Hf3 Te8 V1 (#166) | rev-vdW-DF2 (remark: doubtful) | net moment: 0.00 μB/atom
Ca2 Co3 O8 (#12) | PBEsol | net moment: 0.23 μB/atom
L12 trinickel aluminide, (311) slab, film 5.3 angstroms in thickness | HSEsol | net moment: 0.42 μB/atom
Cr4 Fe1 Nb5 (#123) | optB88-vdW | net moment: 0.05 μB/atom
Cu3 F2 O2 (#14), (010) slab, film 12.0 angstroms in thickness | HSE06 (remark: doubtful: two programs disagree under PBEsol) | net moment: 0.43 μB/atom
Co1 Ni5 (#123), (101) slab, film 4.8 angstroms in thickness | HSE06 (remark: doubtful: the cells may be in different spin or electronic states, so their differences needn't come from the stated change) | net moment: 1.14 μB/atom
PuSb (Fm-3m), (001) surface, 9.2 Å film | r²SCAN | net moment: 2.50 μB/atom
Co1 Ir2 Ru1 (#139), (100) slab, film 7.5 angstroms in thickness | PBEsol (remark: doubtful: the cells may be in different spin or electronic states, so their differences needn't come from the stated change) | net moment: 0.06 μB/atom
TaAu, (101) film, about 12 Å thick ({111} on the underlying cubic axes), with V for the outermost Ta | r²SCAN | net moment: 0.67 μB/atom
gadolinium monosilicide, slab cut parallel to the (010) plane, approximately 8 Å thick, with Ti on the outermost Gd sites | HISS | net moment: 2.24 μB/atom
Co3 Ni2 Pt1 (#156) | PBEsol | net moment: 1.13 μB/atom
Mn1 Ru3 V2 (#123), (110) slab, film 8.5 angstroms in thickness | r²SCAN (remark: not the ground state; doubtful) | net moment: 0.59 μB/atom
Ir3 Ti4 V1 (#139), (100) slab, film 6.5 angstroms in thickness | r²SCAN | net moment: 0.46 μB/atom
Bi2 N1 Ti6, slab cut parallel to the (0001) plane, thickness ≈ 14 Å, indices referred to the ordered cell, Sb substituted for the outermost Bi | BEEF-vdW | net moment: 0.17 μB/atom
CeSbTe (P4/nmm), (100) surface, 8.6 Å film | PBEsol | net moment: 0.23 μB/atom
Fe3 Mn1 Ni1 (#160), (112̄0) slab, film 7.3 angstroms in thickness | PBEsol (remark: doubtful) | net moment: 1.28 μB/atom